Computed values

Task: estimate the r²SCAN+rVV10 result for the tetragonal polymorph of HfO<sub>2</sub> (P42/nmc) (epitaxially strained to the (111) plane of the polar phase at -3% biaxial strain, in its own lowest-energy orientation) (remark: the tetragonal cell is distorted, and is tetragonal only on average).
Answer: Q<sub>Bader</sub>(Hf), mean 2.72 e and Q<sub>Bader</sub>(O), mean -1.36 e